Simulation summary

At the HSE06 on r²SCAN geometries level, an O atom (bonded to 1 In, 1 Ga and 1 Zn; 3.98 Å from the defect) at an O vacancy holding one H (charge -1; as H on metal; the missing O was bonded to 2 In, 1 Ga and 1 Zn; nearest metals Zn at 1.6 Å, Ga at 2.2 Å, In at 2.4 Å, Ga at 3.1 Å and In at 3.3 Å) in InGaZnO₄ in the amorphous state (remark: such values missed their lab check; a learned potential made the glass; metals trap two of the electrons, and in HSE06 such forms are almost never as stable as charge +1) shows a quadrupole coupling C_Q of ¹⁷O of 4.44 MHz.

According to DFT (r2SCAN), an O atom (bonded to 3 In and 1 Ga; 2.89 Å from the defect) at an O vacancy holding one H (charge +1; as H on metal; the missing O was bonded to 2 In and 2 Ga; nearest metals Ga at 2.0 Å, In at 2.1 Å, Ga at 2.3 Å, In at 2.7 Å and Ga at 3.3 Å) in indium gallium oxide (amorphous, 3 In per 1 Ga) (remark: such values missed their lab check; a learned potential made the glass) has a quadrupole coupling C_Q of ¹⁷O of -4.24 MHz and a field-gradient asymmetry η of 0.89.

According to DFT (r2SCAN), an O atom (bonded to 3 Ga; 2.70 Å from the defect) at an O vacancy holding one H (charge +1; as H on metal; the missing O was bonded to 3 Ga; nearest metals Ga at 1.8 Å, Ga at 2.0 Å, Ga at 2.0 Å, Zn at 3.2 Å and Ga at 3.4 Å) in gallium zinc oxide (amorphous, 5 Ga per 1 Zn) (remark: such values missed their lab check; a learned potential made the glass; includes a lasting rearrangement of the glass) has a quadrupole coupling C_Q of ¹⁷O of 6.61 MHz and a field-gradient asymmetry η of 0.16.

According to LAK on r²SCAN geometries, an O atom (bonded to 1 In, 1 Ga and 1 Zn; 1.72 Å from the defect) at interstitial H (charge -1; as a hydroxyl; nearest metals Zn at 2.4 Å, Zn at 2.6 Å, Zn at 2.6 Å, Ga at 2.7 Å and In at 2.7 Å) in a-In–Ga–Zn–O with cation ratio In:Ga:Zn = 1:1:4 (remark: such values missed their lab check; a learned potential made the glass; the structure isn't a minimum in HSE06; it may ionize in a larger cell; metals trap two of the electrons, and in HSE06 such forms are almost never as stable as charge +1) has a quadrupole coupling C_Q of ¹⁷O of 4.18 MHz.

According to LAK on r²SCAN geometries, an O atom (bonded to 2 In and 1 Ga; 2.03 Å from the defect) at interstitial H (charge +1; as a hydroxyl; nearest metals In at 2.7 Å, In at 2.7 Å, In at 2.9 Å, Ga at 2.9 Å and In at 3.0 Å) in indium gallium oxide (amorphous, 1 In per 1 Ga) (remark: such values missed their lab check; a learned potential made the glass; the sign means little, as η is near 1) has a quadrupole coupling C_Q of ¹⁷O of -3.46 MHz.

According to LAK on r²SCAN geometries, an O atom (bonded to 3 In and 1 Ga at 1.96 to 2.27 Å) in indium gallium oxide (amorphous, 2 In per 1 Ga) (quenched sample no. 2, free of defects) (remark: such values missed their lab check; a learned potential made the glass) has a quadrupole coupling C_Q of ¹⁷O of -2.31 MHz.

According to HSE06 on r²SCAN geometries, an O atom (bonded to 2 In and 2 Zn; 3.04 Å from the defect) at interstitial H (charge -1; as H on metal; nearest metals In at 1.8 Å, Zn at 1.8 Å, In at 2.8 Å, Zn at 2.8 Å and Zn at 3.0 Å) in a-In–Ga–Zn–O with cation ratio In:Ga:Zn = 3:1:2 (remark: such values missed their lab check; a learned potential made the glass; usually not the lowest form at this charge; includes a lasting rearrangement of the glass) has a quadrupole coupling C_Q of ¹⁷O of -2.56 MHz.

At the HSE06 on r²SCAN geometries level, an O atom (bonded to 1 In and 3 Zn at 1.91 to 2.18 Å) (the higher in coupling of 2 such) in amorphous In-Zn oxide (In:Zn = 1:2) (defect-free, quenched sample 1) (remark: such values missed their lab check; a learned potential made the glass) shows a quadrupole coupling C_Q of ¹⁷O of 4.19 MHz.

At the LAK on r²SCAN geometries level, an O atom (bonded to 3 In and 1 Zn at 2.00 to 2.23 Å) in a-In–Ga–Zn–O with cation ratio In:Ga:Zn = 2:3:1 (quenched sample no. 1, free of defects) (remark: such values missed their lab check; a learned potential made the glass) shows a quadrupole coupling C_Q of ¹⁷O of 2.25 MHz.

At the r²SCAN with semicore states level, an O atom (bonded to 3 In and 1 Ga at 1.86 to 2.32 Å) in a-In–Ga–Zn–O with cation ratio In:Ga:Zn = 10:1:1 (quenched sample no. 1, free of defects) (remark: such values missed their lab check; a learned potential made the glass) shows a quadrupole coupling C_Q of ¹⁷O of -2.56 MHz.

According to r²SCAN with semicore states, an O atom (bonded to 2 In and 1 Ga at 1.87 to 2.12 Å) in amorphous In-Ga-Zn oxide (In:Ga:Zn = 4:1:1) (defect-free, quenched sample 3) (remark: such values missed their lab check; a learned potential made the glass) has a quadrupole coupling C_Q of ¹⁷O of 5.40 MHz.

At the LAK on r²SCAN geometries level, an O atom (bonded to 1 In, 1 Ga and 1 Zn; 2.90 Å from the defect) at an O vacancy (charge 0; the missing O was bonded to 2 In and 2 Ga; nearest metals In at 2.1 Å, In at 2.1 Å, Ga at 2.1 Å, Ga at 2.4 Å and In at 3.5 Å) in a-In–Ga–Zn–O with cation ratio In:Ga:Zn = 3:2:1 (remark: such values missed their lab check; a learned potential made the glass) shows a quadrupole coupling C_Q of ¹⁷O of 4.23 MHz.

At the LAK on r²SCAN geometries level, an O atom (bonded to 2 In and 2 Zn; 2.66 Å from the defect) at an O vacancy holding one H (charge +1; as H on metal; the missing O was bonded to 2 In and 1 Zn; nearest metals In at 2.1 Å, In at 2.1 Å, Zn at 2.2 Å, In at 3.2 Å and Zn at 3.2 Å) in a-In–Ga–Zn–O with cation ratio In:Ga:Zn = 5:1:3 (remark: such values missed their lab check; a learned potential made the glass) shows a quadrupole coupling C_Q of ¹⁷O of 3.23 MHz.

According to LAK on r²SCAN geometries, an O atom (bonded to 2 Ga and 1 Zn; 2.86 Å from the defect) at interstitial H (charge +1; as a hydroxyl; nearest metals Ga at 2.4 Å, Ga at 2.5 Å, Ga at 2.5 Å, Zn at 2.6 Å and Zn at 2.7 Å) in gallium zinc oxide (amorphous, 1 Ga per 1 Zn) (remark: such values missed their lab check; a learned potential made the glass) has a quadrupole coupling C_Q of ¹⁷O of 5.17 MHz.

At the LAK on r²SCAN geometries level, an O atom (bonded to 4 Ga; 2.79 Å from the defect) at an O vacancy holding two H (charge 0; as two H on metals; the missing O was bonded to 3 Ga; nearest metals Ga at 1.6 Å, Ga at 1.8 Å, Ga at 2.7 Å, Ga at 2.8 Å and Ga at 3.4 Å) in Ga₂O₃ in the amorphous state (remark: such values missed their lab check; a learned potential made the glass) shows a quadrupole coupling C_Q of ¹⁷O of 2.40 MHz.

According to DFT (r2SCAN), an O atom (bonded to 1 In and 3 Zn at 1.97 to 2.11 Å) in indium zinc oxide (amorphous, 1 In per 1 Zn) (quenched sample no. 2, free of defects) (remark: such values missed their lab check; a learned potential made the glass) has a quadrupole coupling C_Q of ¹⁷O of -4.27 MHz and a field-gradient asymmetry η of 0.49.

According to r²SCAN with semicore states, an O atom (bonded to 3 In at 2.07 to 2.15 Å) in a-In–Ga–Zn–O with cation ratio In:Ga:Zn = 3:1:1 (quenched sample no. 3, free of defects) (remark: such values missed their lab check; a learned potential made the glass) has a quadrupole coupling C_Q of ¹⁷O of 5.09 MHz.

According to LAK on r²SCAN geometries, an O atom (bonded to 2 Ga and 1 Zn; 3.61 Å from the defect) at an O vacancy (charge 0; the missing O was bonded to 3 Ga; nearest metals Ga at 1.5 Å, Ga at 1.7 Å, Ga at 2.3 Å, Ga at 3.1 Å and Zn at 3.1 Å) in a-In–Ga–Zn–O with cation ratio In:Ga:Zn = 1:4:1 (remark: such values missed their lab check; a learned potential made the glass; the sign means little, as η is near 1) has a quadrupole coupling C_Q of ¹⁷O of 4.87 MHz.

According to LAK on r²SCAN geometries, an O atom (bonded to 1 In and 2 Zn; to 1 In and 3 Zn without the defect; 1.78 Å from the defect) at interstitial H (charge -1; as a hydroxyl; nearest metals In at 2.3 Å, Zn at 2.5 Å, In at 2.6 Å, Zn at 2.8 Å and In at 2.9 Å) in amorphous In-Ga-Zn oxide (In:Ga:Zn = 4:2:3) (remark: such values missed their lab check; a learned potential made the glass; metals trap two of the electrons, and in HSE06 such forms are almost never as stable as charge +1; includes a lasting rearrangement of the glass) has a quadrupole coupling C_Q of ¹⁷O of 3.27 MHz.

At the DFT (r2SCAN) level, an O atom (bonded to 1 In, 2 Ga and 1 Zn; to 2 Ga and 1 Zn without the defect; 3.22 Å from the defect) at an O vacancy holding two H (charge +2; as one H on metal and a hydroxyl; the missing O was bonded to 2 Ga and 1 Zn; nearest metals Ga at 1.8 Å, Ga at 1.9 Å, Zn at 2.1 Å, Ga at 2.5 Å and Ga at 3.7 Å) in a-In–Ga–Zn–O with cation ratio In:Ga:Zn = 2:1:1 (remark: such values missed their lab check; a learned potential made the glass) shows a quadrupole coupling C_Q of ¹⁷O of -3.59 MHz and a field-gradient asymmetry η of 0.06.